First-principles data

Q: What does DFT-LDA give for a (001)-oriented surface of Cu2Sb-type MnAlGe in P4/nmm (5.8 Å thick film)?
A: The largest atomic spin magnetic moment is 2.002 μ_B.

Q: What does DFT (PBE) give for substitutional Mo on the Nb site (Mo_{Nb}) in BiNbO4 in P2/c (1-in-4 replacement) (remark: doubtful)?
A: The largest atomic spin magnetic moment is 0.426 μ_B.